Calculated properties

When an H atom (neighbours Zn at 1.69 Å (which has 4 O), Zn at 1.80 Å (4 O); nearest O at 2.32 and 2.52 Å) at interstitial H (charge 0; as H on metal; nearest metals Zn at 1.7 Å, Zn at 1.8 Å, Zn at 2.9 Å, In at 3.1 Å and Zn at 3.2 Å) in amorphous In-Zn oxide (In:Zn = 1:2) is calculated with LAK on r²SCAN geometries (remark: a learned potential made the glass; this form is never the stable one in HSE06), the one-third of the trace of the ¹H hyperfine tensor is 490 MHz, the smallest-magnitude eigenvalue of the ¹H hyperfine matrix is 489 MHz, the ¹H hyperfine interaction along the principal axis of second-strongest coupling is 490 MHz and the largest-magnitude principal value of the ¹H hyperfine tensor is 492 MHz.
We ran LAK on r²SCAN geometries on an H atom (neighbours Ga at 1.60 Å (which has 3 O), Zn at 1.85 Å (3 O); nearest O at 2.64 and 2.65 Å) at an O vacancy holding two H (charge +1; as one H on metal and a hydroxyl; the missing O was bonded to 2 Ga and 2 Zn; nearest metals Zn at 1.7 Å, Ga at 1.9 Å, Ga at 2.3 Å, Zn at 2.5 Å and Ga at 3.4 Å) in amorphous In-Ga-Zn-O (In:Ga:Zn = 1:3:2) (remark: not checked against measurements; a learned potential made the glass; it may ionize in a larger cell; this form is never the stable one in HSE06) and found that its one-third of the trace of the ¹H hyperfine tensor is 37.8 MHz, its smallest-magnitude eigenvalue of the ¹H hyperfine matrix is 29.2 MHz, its ¹H hyperfine interaction along the principal axis of second-strongest coupling is 30.1 MHz and its largest-magnitude principal value of the ¹H hyperfine tensor is 54.1 MHz.
When an H atom (neighbours Zn at 1.73 Å (which has 4 O), Zn at 1.76 Å (4 O), In at 2.35 Å (5 O); nearest O at 2.26 and 2.33 Å) with the most spin in its sphere at interstitial H (charge 0; as H on metal; nearest metals Zn at 1.7 Å, Zn at 1.8 Å, In at 2.4 Å, Zn at 2.5 Å and In at 3.2 Å) in amorphous InGaZnO4 is calculated with HSE06 on r²SCAN geometries (remark: a learned potential made the glass; this form is never the stable one in HSE06), the one-third of the trace of the ¹H hyperfine tensor is 822 MHz, the smallest-magnitude eigenvalue of the ¹H hyperfine matrix is 819 MHz, the ¹H hyperfine interaction along the principal axis of second-strongest coupling is 823 MHz and the largest-magnitude principal value of the ¹H hyperfine tensor is 824 MHz.
When an H atom (neighbours Ga at 1.58 Å (which has 3 O), Ga at 1.77 Å (4 O); nearest O at 2.30 and 2.46 Å) at an O vacancy holding two H (charge +1; as unbonded H and H on metal; the missing O was bonded to 3 Ga; nearest metals Ga at 1.7 Å, Ga at 2.1 Å, Ga at 2.5 Å, Ga at 3.0 Å and Ga at 3.4 Å) in amorphous GaZnO_x (Ga/Zn = 5/1) is calculated with LAK on r²SCAN geometries (remark: a learned potential made the glass; this form is never the stable one in HSE06), the one-third of the trace of the ¹H hyperfine tensor is 4.3 MHz, the smallest-magnitude eigenvalue of the ¹H hyperfine matrix is 2.3 MHz, the ¹H hyperfine interaction along the principal axis of second-strongest coupling is 2.5 MHz and the largest-magnitude principal value of the ¹H hyperfine tensor is 8.0 MHz.
We ran HSE06 on r²SCAN geometries on an H atom (neighbours Zn at 1.70 Å (which has 4 O), In at 2.41 Å (4 O); nearest O at 2.34 and 2.62 Å) at an O vacancy holding two H (charge +1; as two H on metals; the missing O was bonded to 3 In; nearest metals In at 2.1 Å, In at 2.1 Å, In at 2.2 Å, Zn at 3.3 Å and Zn at 3.4 Å) in amorphous InZnO_x (In/Zn = 5/1) (remark: a learned potential made the glass; the structure isn't a minimum in HSE06; this form is never the stable one in HSE06) and found that its one-third of the trace of the ¹H hyperfine tensor is 808 MHz, its smallest-magnitude eigenvalue of the ¹H hyperfine matrix is 806 MHz, its ¹H hyperfine interaction along the principal axis of second-strongest coupling is 807 MHz and its largest-magnitude principal value of the ¹H hyperfine tensor is 812 MHz.
We ran LAK on r²SCAN geometries on an H atom (neighbours Zn at 1.68 Å (which has 3 O), Ga at 1.70 Å (4 O); nearest O at 2.44 and 2.52 Å; H at 1.94 Å) at an O vacancy holding two H (charge +1; as two H on metals; the missing O was bonded to 1 In, 1 Ga and 1 Zn; nearest metals Zn at 1.7 Å, Ga at 2.0 Å, In at 2.3 Å, Ga at 2.8 Å and Zn at 3.6 Å) in amorphous In-Ga-Zn oxide (In:Ga:Zn = 2:1:1) (remark: a learned potential made the glass; the structure isn't a minimum in HSE06; this form is never the stable one in HSE06) and found that its one-third of the trace of the ¹H hyperfine tensor is 389 MHz, its smallest-magnitude eigenvalue of the ¹H hyperfine matrix is 384 MHz, its ¹H hyperfine interaction along the principal axis of second-strongest coupling is 386 MHz and its largest-magnitude principal value of the ¹H hyperfine tensor is 397 MHz.
We ran LAK on r²SCAN geometries on an H atom (neighbours Ga at 1.77 Å (which has 4 O), Ga at 1.94 Å (4 O); nearest O at 1.54 and 2.28 Å) at interstitial H (charge 0; as H on metal; nearest metals Ga at 1.8 Å, Ga at 1.9 Å, Ga at 2.4 Å, Ga at 2.9 Å and Ga at 3.0 Å) in amorphous Ga₂O₃ (a-Ga₂O₃) (remark: a learned potential made the glass; the structure isn't a minimum in HSE06; this form is never the stable one in HSE06) and found that its one-third of the trace of the ¹H hyperfine tensor is 859 MHz, its smallest-magnitude eigenvalue of the ¹H hyperfine matrix is 850 MHz, its ¹H hyperfine interaction along the principal axis of second-strongest coupling is 856 MHz and its largest-magnitude principal value of the ¹H hyperfine tensor is 871 MHz.
When an H atom (neighbours Zn at 1.61 Å (which has 3 O), Zn at 1.76 Å (4 O); nearest O at 2.67 and 2.73 Å; H at 1.84 Å) at an O vacancy holding two H (charge +1; as two H on metals; the missing O was bonded to 2 In and 2 Zn; nearest metals Zn at 1.8 Å, Zn at 2.4 Å, In at 2.5 Å, In at 2.6 Å and Zn at 2.7 Å) in amorphous InZnO_x (In/Zn = 1/3) is calculated with LAK on r²SCAN geometries (remark: a learned potential made the glass; the structure isn't a minimum in HSE06; this form is never the stable one in HSE06), the one-third of the trace of the ¹H hyperfine tensor is 170 MHz, the smallest-magnitude eigenvalue of the ¹H hyperfine matrix is 168 MHz, the ¹H hyperfine interaction along the principal axis of second-strongest coupling is 169 MHz and the largest-magnitude principal value of the ¹H hyperfine tensor is 172 MHz.
When an H atom (neighbours Ga at 2.06 Å (which has 4 O); nearest O at 2.21 and 2.46 Å; H at 2.20 Å) with the most spin in its sphere at an O vacancy holding two H (charge +1; as two H on metals; the missing O was bonded to 1 In and 3 Ga; nearest metals Ga at 2.1 Å, Ga at 2.3 Å, In at 2.3 Å, Ga at 2.9 Å and In at 3.6 Å) in amorphous In-Ga oxide (In:Ga = 1:5) is calculated with HSE06 on r²SCAN geometries (remark: a learned potential made the glass; the structure isn't a minimum in HSE06; this form is never the stable one in HSE06), the one-third of the trace of the ¹H hyperfine tensor is 1209 MHz, the smallest-magnitude eigenvalue of the ¹H hyperfine matrix is 1202 MHz, the ¹H hyperfine interaction along the principal axis of second-strongest coupling is 1208 MHz and the largest-magnitude principal value of the ¹H hyperfine tensor is 1218 MHz.
We ran LAK on r²SCAN geometries on an H atom (neighbours Zn at 1.67 Å (which has 3 O), Zn at 1.78 Å (4 O); nearest O at 2.46 and 2.71 Å) at interstitial H (charge 0; as H on metal; nearest metals Zn at 1.7 Å, Zn at 1.8 Å, Zn at 3.1 Å, Zn at 3.3 Å and Ga at 3.3 Å) in amorphous GaZnO_x (Ga/Zn = 1/5) (remark: a learned potential made the glass; the structure isn't a minimum in HSE06; this form is never the stable one in HSE06) and found that its one-third of the trace of the ¹H hyperfine tensor is 274 MHz, its smallest-magnitude eigenvalue of the ¹H hyperfine matrix is 273 MHz, its ¹H hyperfine interaction along the principal axis of second-strongest coupling is 273 MHz and its largest-magnitude principal value of the ¹H hyperfine tensor is 275 MHz.
When an H atom (neighbours Ga at 1.91 Å (which has 4 O), In at 2.43 Å (4 O); nearest O at 2.13 and 2.41 Å) with the most spin in its sphere at interstitial H (charge 0; as H on metal; nearest metals Ga at 1.9 Å, In at 2.4 Å, In at 2.5 Å, In at 2.6 Å and Ga at 2.9 Å) in amorphous In-Ga-Zn-O (In:Ga:Zn = 3:2:1) is calculated with DFT (r2SCAN) (remark: a learned potential made the glass; this form is never the stable one in HSE06), the one-third of the trace of the ¹H hyperfine tensor is 1057 MHz, the smallest-magnitude eigenvalue of the ¹H hyperfine matrix is 1052 MHz, the ¹H hyperfine interaction along the principal axis of second-strongest coupling is 1056 MHz and the largest-magnitude principal value of the ¹H hyperfine tensor is 1063 MHz.
We ran HSE06 on r²SCAN geometries on an H atom (neighbours In at 1.78 Å (which has 5 O); nearest O at 2.70 and 2.72 Å) at an O vacancy holding one H (charge 0; as H on metal; the missing O was bonded to 2 In, 1 Ga and 1 Zn; nearest metals Zn at 2.0 Å, In at 2.3 Å, In at 2.3 Å, Ga at 2.3 Å and Ga at 3.3 Å) in amorphous In-Ga-Zn-O (In:Ga:Zn = 4:1:1) (remark: not checked against measurements; a learned potential made the glass; it may ionize in a larger cell; this form is never the stable one in HSE06) and found that its one-third of the trace of the ¹H hyperfine tensor is 20.1 MHz, its smallest-magnitude eigenvalue of the ¹H hyperfine matrix is 19.1 MHz, its ¹H hyperfine interaction along the principal axis of second-strongest coupling is 19.4 MHz and its largest-magnitude principal value of the ¹H hyperfine tensor is 21.6 MHz.
We ran DFT (r2SCAN) on an H atom (neighbours Zn at 1.78 Å (which has 5 O); nearest O at 2.14 and 2.38 Å) with the most spin in its sphere at interstitial H (charge 0; as H on metal; nearest metals Zn at 1.8 Å, Ga at 2.7 Å, Zn at 2.9 Å, In at 2.9 Å and In at 3.2 Å) in amorphous In-Ga-Zn-O (In:Ga:Zn = 1:1:2) (remark: a learned potential made the glass; the structure isn't a minimum in HSE06; this form is never the stable one in HSE06) and found that its one-third of the trace of the ¹H hyperfine tensor is 1076 MHz, its smallest-magnitude eigenvalue of the ¹H hyperfine matrix is 1071 MHz, its ¹H hyperfine interaction along the principal axis of second-strongest coupling is 1077 MHz and its largest-magnitude principal value of the ¹H hyperfine tensor is 1080 MHz.
We ran LAK on r²SCAN geometries on an H atom (neighbours Zn at 1.90 Å (which has 4 O), In at 2.08 Å (5 O), In at 2.44 Å (5 O); nearest O at 2.27 and 2.30 Å) with the most spin in its sphere at interstitial H (charge 0; as H on metal; nearest metals Zn at 1.9 Å, In at 2.1 Å, In at 2.4 Å, Zn at 2.8 Å and In at 3.3 Å) in amorphous In-Ga-Zn oxide (In:Ga:Zn = 3:1:2) (remark: a learned potential made the glass; the structure isn't a minimum in HSE06; this form is never the stable one in HSE06) and found that its one-third of the trace of the ¹H hyperfine tensor is 736 MHz, its smallest-magnitude eigenvalue of the ¹H hyperfine matrix is 733 MHz, its ¹H hyperfine interaction along the principal axis of second-strongest coupling is 737 MHz and its largest-magnitude principal value of the ¹H hyperfine tensor is 739 MHz.